First-principles data

[RPBE//rev-vdW-DF2] reaction Ru(CH2CHCH2)2(cod)* → Ru(CH2CHCH2)(CH2CHCH)(cod)* + H* on Ru(0001) precovered with 7.5 NH per nm², 1.59 nm² cell, cod: 1,5-cyclooctadiene (remark: the layer has a lower arrangement that the search missed; it binds differently on the clean surface): ΔEa,app (covered − clean), with gas-phase reference states = 0.93 eV
[RPBE//rev-vdW-DF2] the reaction Pt(CH3)3(Cp)* → Pt(CH2)(CH3)2(Cp)* + H* on Si-terminated PtSi(011) (axes b < a < c) precovered with 17.7 Pt per nm², 1.58 nm² cell (remark: the barrier may be far too high, as the path may not begin at the reactant's lowest pose; it binds differently on the clean surface): ΔEa,app (covered − clean), with gas-phase reference states = -0.88 eV
[rev-vdW-DF2] reaction MoCp2Cl2* → Mo(cyclo[CCHCHCHCH])CpCl2* + H* on Mo(110) precovered with 14.3 Al per nm², A = 1.75 nm² (remark: this method missed its lab check on clean surfaces' barriers; it binds differently on the clean surface): ΔEa,app (covered − clean), with gas-phase reference states = 1.41 eV
[r²SCAN+rVV10//rev-vdW-DF2] SiCl₄* → SiCl₃* + Cl* on the Ni-terminated δ-Ni₂Si(100) surface (b < a < c setting) with 7.6 O/nm² preadsorbed, A = 1.05 nm² (remark: the same calculation in rev-vdW-DF2 missed its lab check on clean surfaces' barriers; the layer has a lower arrangement that the search missed; the surface itself rearranges; counts from the reactant's rearranged layer; may include a further rebuilding of the surface; the clean surface's value is doubtful; it binds differently on the clean surface): ΔEa,app (covered − clean), with gas-phase reference states = 0.47 eV
[rev-vdW-DF2] elementary step SiH₂I₂* → SiHI₂* + H* on the Si termination of tetragonal WSi₂(112) at 12.9 nm⁻² O precoverage, A = 1.24 nm² (remark: this method missed its lab check on clean surfaces' barriers; the surface itself rearranges; may include a further rebuilding of the surface; it binds differently on the clean surface): ΔEa,app (covered − clean), with gas-phase reference states = 0.92 eV
[RPBE//rev-vdW-DF2] reaction Ir(hfac)(CO)2* → Ir(CO)2* + hfac* on Ir(211) precovered with 2.2 Si per nm², 1.82 nm² cell, hfac: hexafluoroacetylacetonate (remark: the barrier may be too high, as the path starts above the reactants' lowest state; the saddle has no imaginary mode on a rigid slab; it binds differently on the clean surface): ΔEa,app (covered − clean), with gas-phase reference states = 1.85 eV
[rev-vdW-DF2] transfer of one hydrogen atom from SiH₃N(CH₃)₂* to the surface, leaving SiH₂N(CH₃)₂*, on CoSi(100) (Co/Si-terminated, 3.4 preadsorbed CO/nm²), A = 1.17 nm² (remark: this method missed its lab check on clean surfaces' barriers; the clean surface's value is doubtful): ΔEa,app (covered − clean), with gas-phase reference states = -0.16 eV
[rev-vdW-DF2] decomposition of SiHCl₃* to SiHCl₂* + Cl* over silicon-terminated Mo₃Si(110) with preadsorbed iodine (5.9 atoms/nm²), A = 1.35 nm² (remark: this method missed its lab check on clean surfaces' barriers; the layer rearranges into a higher form than its reference, and a lower one may exist; only an estimate, as no saddle converged; it binds differently on the clean surface; the clean surface's value is doubtful): ΔEa,app (covered − clean), with gas-phase reference states = 2.11 eV